Simulation summary

Q: What does PBEsol + transition-state theory with r2SCAN vibrations give for V_Al–V_Ti complex in titanium trialuminide (I4/mmm, No. 139) (D0_22 structure) (remark: the same calculation in r2SCAN missed its lab check on diffusion in compounds)?
A: The log10 of the defect's own diffusion coefficient in cm²/s at 300 °C (in the basal plane) is -13.6.

Task: estimate the RPBE + transition-state theory with r2SCAN vibrations result for the Si adatom on Mo/Si-terminated A15 Mo3Si(211) (lowest-energy termination, no surface reconstruction) (remark: the same calculation in r2SCAN missed its lab check on pure metals' adatoms; this ideal face wouldn't be stable in equilibrium).
Answer: log10 of the defect's own diffusion coefficient in cm²/s at 300 °C (across [01-1]) -10.0

Task: estimate the RPBE + transition-state theory with r2SCAN vibrations result for the Ti adatom on Si-terminated C54 TiSi2(111) (ideal cut, with a the shortest axis and c the longest) (remark: the same calculation in r2SCAN missed its lab check on pure metals' adatoms; a lower path may exist; uses lower magnetic states in which it wasn't relaxed; another, rearranged cut of this plane is lower; the path runs obliquely to this direction).
Answer: log10 of the defect's own diffusion coefficient in cm²/s at 300 °C (along [-110]) -15.5, log10 of the surface mass-transport diffusivity δD in cm³/s at 100 °C (along [-110], stoichiometric crystal) -47.6, log10 of the surface mass-transport diffusivity δD in cm³/s at 300 °C (along [-110], stoichiometric crystal) -34.5 and log10 of the surface mass-transport diffusivity δD in cm³/s at 400 °C (along [-110], stoichiometric crystal) -30.8

Task: estimate the RPBE + transition-state theory with r2SCAN vibrations result for Si<sub>i</sub> in zirconium monosilicide (Cmcm, No. 63) (remark: the same calculation in r2SCAN missed its lab check on diffusion in compounds; a lower path may exist).
Answer: log10 of the defect's own diffusion coefficient in cm²/s at 300 °C (along b) -21.8

Task: estimate the RPBE + transition-state theory with r2SCAN vibrations result for the Si adatom on Si-terminated C40 TaSi2(10-11) (top atoms shifted to the lowest form found in the cut's own cell) (remark: the same calculation in r2SCAN missed its lab check on pure metals' adatoms).
Answer: log10 of the defect's own diffusion coefficient in cm²/s at 300 °C (along [010]) -6.2, log10 of the surface mass-transport diffusivity δD in cm³/s at 100 °C (along [010], stoichiometric crystal) -19.7, log10 of the surface mass-transport diffusivity δD in cm³/s at 300 °C (along [010], stoichiometric crystal) -16.5 and log10 of the surface mass-transport diffusivity δD in cm³/s at 400 °C (along [010], stoichiometric crystal) -15.5

Task: estimate the RPBE + transition-state theory with r2SCAN vibrations result for Si_Rh-V_Rh pair in rhodium silicide (Pnma, No. 62) (remark: the same calculation in r2SCAN missed its lab check on diffusion in compounds; a lower path may exist).
Answer: log10 of the defect's own diffusion coefficient in cm²/s at 300 °C (along c) -23.8

Q: What does PBEsol + transition-state theory with r2SCAN vibrations give for Si<sub>i</sub> in dizirconium silicide (I4/mcm, No. 140) (remark: the same calculation in r2SCAN missed its lab check on diffusion in compounds)?
A: The log10 of the defect's own diffusion coefficient in cm²/s at 300 °C (along c) is -6.4.

Task: estimate the PBEsol + transition-state theory with r2SCAN vibrations result for Al self-adatom on fcc Al(111) (unreconstructed surface) (remark: the same calculation in r2SCAN missed its lab check; the barrier is too low for transition-state theory).
Answer: log10 of the defect's own diffusion coefficient in cm²/s at 300 °C -3.2, log10 of the surface mass-transport diffusivity δD in cm³/s at 100 °C -23.6, log10 of the surface mass-transport diffusivity δD in cm³/s at 300 °C -18.8 and log10 of the surface mass-transport diffusivity δD in cm³/s at 400 °C -17.5

Task: estimate the PBEsol + transition-state theory with r2SCAN vibrations result for an adsorbed Al atom on Al/Hf-terminated HfAl(001) (CrB structure) (unreconstructed surface) (remark: the same calculation in r2SCAN missed its lab check on pure metals' adatoms; this ideal face wouldn't be stable in equilibrium).
Answer: log10 of the defect's own diffusion coefficient in cm²/s at 300 °C (along [100]) -5.9

Q: What does r2SCAN + transition-state theory with r2SCAN vibrations give for the Ta adatom on Al/Ta-terminated D022 Al3Ta(112) (ideal cut) (remark: this method missed its lab check on pure metals' adatoms; its lowest form is Ta on Al's site plus Al adatom; a lower path may exist; uses lower magnetic states in which it wasn't relaxed)?
A: The log10 of the defect's own diffusion coefficient in cm²/s at 300 °C (along [11-1]) is -21.0, the log10 of the surface mass-transport diffusivity δD in cm³/s at 100 °C (along [11-1], stoichiometric crystal) is -62.6, the log10 of the surface mass-transport diffusivity δD in cm³/s at 300 °C (along [11-1], stoichiometric crystal) is -43.8 and the log10 of the surface mass-transport diffusivity δD in cm³/s at 400 °C (along [11-1], stoichiometric crystal) is -38.7.

Task: estimate the PBEsol + transition-state theory with r2SCAN vibrations result for Y<sub>i</sub> in Al<sub>3</sub>Y (P6<sub>3</sub>/mmc, No. 194) (remark: the same calculation in r2SCAN missed its lab check on diffusion in compounds; a lower path may exist).
Answer: log10 of the defect's own diffusion coefficient in cm²/s at 300 °C (in the basal plane) -15.4

Task: estimate the PBEsol + transition-state theory with r2SCAN vibrations result for Al-Mo divacancy in Al8Mo3 (C2/m) (cell with β = 101°) (remark: the same calculation in r2SCAN missed its lab check on diffusion in compounds; a lower path may exist).
Answer: log10 of the defect's own diffusion coefficient in cm²/s at 300 °C (along b) -28.4

Q: What does r2SCAN + transition-state theory with r2SCAN vibrations give for the CuAl(20-1) surface Cu vacancy (C2/m, Al/Cu-terminated) (β = 125° unit cell, top atoms displaced to the lowest-energy structure found in the original surface cell) (remark: this method missed its lab check on pure metals' adatoms; a lower path may exist; this form of the face wouldn't be stable in equilibrium)?
A: The log10 of the defect's own diffusion coefficient in cm²/s at 300 °C (across [0-10]) is -14.9.

Q: What does r2SCAN + transition-state theory with r2SCAN vibrations give for Ca<sub>i</sub> in Al<sub>4</sub>Ca (I4/mmm, No. 139) (remark: this method missed its lab check on diffusion in compounds; a lower path may exist)?
A: The log10 of the defect's own diffusion coefficient in cm²/s at 300 °C (in the basal plane) is -12.5.

Task: estimate the RPBE + transition-state theory with r2SCAN vibrations result for V_Al–V_Re complex in Al<sub>6</sub>Re (Cmcm, No. 63) (remark: the same calculation in r2SCAN missed its lab check on diffusion in compounds; a lower path may exist; may depend on the cell's size).
Answer: log10 of the defect's own diffusion coefficient in cm²/s at 300 °C (along b) -30.5

Q: What does PBEsol + transition-state theory with r2SCAN vibrations give for interstitial W in Al5W (P6322) (remark: the same calculation in r2SCAN missed its lab check on diffusion in compounds; its lowest form is W on Al's site plus Al interstitial; a lower path may exist; may depend on the cell's size)?
A: The log10 of the defect's own diffusion coefficient in cm²/s at 300 °C (along c) is -11.4.